Calculated properties

Formula & Functional & Theoretical smallest direct gap [eV] \\
\hline
alpha-CdO₄S & PBEsol & 3.515 \\